First-principles data

Q: What does optB88-vdW//r²SCAN+rVV10 give for acetone adsorbed on methylated amorphous SiO2 (a model of SiOCH), with 2.8 Si-CH3 and 1.4 OH per nm² (1.45 nm² cell) (remark: not checked against measurements; one patch of a glass that a learned potential made; the slab may have a lower form)?
A: The molecular adsorption energy (negative if bound) is -0.98 eV.

Q: What does HSE06 ΔSCF give for an O atom (bonded to 3 Al at 1.81 to 2.02 Å; 4.3 Å from the defect's centre; 5.2 Å into the amorphous Al2O3 from the interface) at an O vacancy (charge +2; 5.1 Å into the amorphous Al2O3 from the interface) in a stack of a-Al2O3-coated a-InGaZn4O7 (remark: atoms' shifts narrowly missed their lab check; one small model of the interface; includes a wider rearrangement of the stack)?
A: The core-level O 1s binding-energy shift (relative to the same atom without the defect) is 0.76 eV.

Q: What does r2SCAN meta-GGA give for a single N-for-O substitution in a low-density model of amorphous InGaZnO4 at 5.24 g/cm³ (at an O site originally bonded to Ga at 1.82 Å, Ga at 1.89 Å, Zn at 2.03 Å, Fermi level at the conduction band minimum, against ½N2 and ½O2) (remark: a learned potential made the glass; not checked against measurements, and a related check on crystals missed; a single hole may be bound too weakly; one site in one model)?
A: The formation energy (charge 0) is 4.55 eV.

Task: estimate the scalar-relativistic PBE0 result for an isolated pair of neutral Rb and Cs atoms (lowest electronic state found, head-on collision, by centre-of-mass energy) (remark: not checked against measurements).
Answer: distance of closest approach (at 1000 eV) 0.702 Å and distance of closest approach (at 3000 eV) 0.4935 Å

Q: What does r²SCAN+rVV10 give for the etch step (*Si)SiH(OH)2 + H2O(g) → *SiH + SiH(OH)3(g) (H2O breaking the last Si-Si back bond) on Si(111) terminated with one H per outermost Si atom (1.15 nm² cell) (remark: not checked against measurements)?
A: The adsorption energy before reaction (negative if bound) is -0.45 eV, the reaction energy (from the separated reactants to the separated products) is -0.93 eV, the reaction energy (from the separated reactants to the adsorbed products, before desorption) is -1.13 eV and the desorption energy of the gaseous product is 0.21 eV.

Task: estimate the RPBE on r²SCAN geometries result for B-site Ru (Ru_B) in TiB2 [P6/mmm] (remark: not checked against measurements; may not be converged with the cell's size).
Answer: solution energy (against bulk Ru and bulk B) 7.07 eV

Task: estimate the ωB97M-V//r²SCAN+rVV10 result for O on freestanding ML-MoSe2 (coverage 0.66 per nm²) (remark: not checked against measurements).
Answer: adsorption energy (negative if bound) -2.38 eV and adsorption energy (against half a free O2 molecule) 0.30 eV

Q: What does RPBE give for B2 ScPt (remark: the lattice has imaginary phonons at 295 K in one or more functionals)?
A: The lattice constant a is 3.331 Å.
In the lab, it shows a = 3.27 Å (CsCl type).

Q: What does r²SCAN+rVV10 give for the etch step *PtF3 + *F → PtF4(g) (the Pt is an adatom, and takes F from the terrace) on Pt(111) with 0.9 F per nm² on its terrace (1.07 nm² cell) (remark: not checked against measurements; its electronic state is in doubt)?
A: The reaction energy (to the adsorbed products, before desorption) is -0.11 eV.

Task: estimate the PBEsol on rescaled r²SCAN geometries result for a free-standing 0.68 nm thick (110) film of Ir [Fm-3m] (5 atomic layers, with 9.5 F atoms/nm² adsorbed in an ordered layer on the top face, 300 K, current along [1-10]) (remark: not checked against measurements; functionals differ widely on its moments).
Answer: ballistic conductance per width (Fermi level shifted by -0.2 eV) 10.6 G₀/nm, ballistic conductance per width (Fermi level shifted by -0.1 eV) 11.9 G₀/nm, ballistic conductance per width (Fermi level shifted by +0.1 eV) 13.1 G₀/nm and ballistic conductance per width (Fermi level shifted by +0.2 eV) 11.4 G₀/nm

Q: What does DD-PBE0 on HSE06 geometries give for an interstitial Fe atom (Fe_i) in 4H-SiC (4H polytype, charge +1, spin 3/2, about C3v symmetry, nucleus: C with 4 Si at 1.88 to 1.89 Å, 4.99 Å from the atom with the most spin, mean of 3 alike)?
A: The isotropic ¹³C hyperfine coupling a is 1.21 MHz, the axial ¹³C hyperfine coupling b (A∥ = a + 2b) is 0.27 MHz and the net spin on the atom (in its Voronoi cell) is 0.004 electrons.

Task: estimate the RPBE//r²SCAN+rVV10 result for the reaction Hf(NMe2)4 → C8H23HfN4* + H* (by C-H scission, on the surface's metal atoms; Hf(NMe2)4 = tetrakis(dimethylamido)hafnium) on Ru(0001), with a quarter layer of O in hcp hollows (2×2) (1.01 nm² cell) (remark: r2SCAN+rVV10 missed its lab check on barriers; crowded by its periodic images).
Answer: activation barrier (from the adsorbed state) 0.82 eV and transition-state energy (relative to the separated reactants) 1.61 eV

Task: estimate the transition-state theory on optB88-vdW//r²SCAN+rVV10 result for the reaction O-H* + Ru(EtCp)2 → O-Ru(EtCp)* + EtCpH (Ru(EtCp)2 = bis(ethylcyclopentadienyl)ruthenium) at a full inhibitor layer of butanethiol (bound by BuSH + OH* → C4H9S* + H2O; 5.7 per nm²), less one molecule per cell, on OH-covered wurtzite CoO(0001) (5.7 bridging OH/nm²) as a model for the native oxide on Co (1.40 nm² cell, gas at 10 Pa) (remark: not checked against measurements; a structure isn't fully relaxed; from a constrained structure, not a true saddle; this method nearly closes the oxide's gap; with estimated vibrations).
Answer: log10 of the rate constant of the reaction from the adsorbed state in s⁻¹ (250 °C) -41.0

Q: What does DD-r²SCAN give for In-site vanadium in bixbyite In2O3 (on the In site with 6 O neighbours at a mean 2.19 Å, net spin 1 μB at charge +1 and 2 μB at charge 0) (remark: the host also self-traps holes; such values missed their lab check)?
A: The vertical emission energy if radiative (hole capture at charge 0) is 1.40 eV.

Task: estimate the DD-PBE0 result for oxygen vacancy in 3:1:1 amorphous In-Ga-Zn oxide (In:Ga:Zn cation ratio) (mean over sites) (remark: a learned potential made the glass; not checked against measurements).
Answer: lowest single-hop barrier (charge +2, the vacancy moves) 0.57 eV

Q: What does CCSD(T)//PBE0-D3(BJ) give for the gas-phase reaction As(OiPr)3 + NH3 → As(NH2)(OiPr)2 + iPrOH (remark: not checked against measurements; the barrier from the reactants' complex may be much higher)?
A: The activation enthalpy at 298 K (one step, from separated reactants) is 107.6 kJ/mol.